{"compound": "As1 Ca3 O8 P1", "space_group": "R3m", "system": "+2% uniaxial deformation along [11-20]", "method": "PET-OMAD-S (machine-learned potential)", "mean atomic volume [Å³/atom]": 12}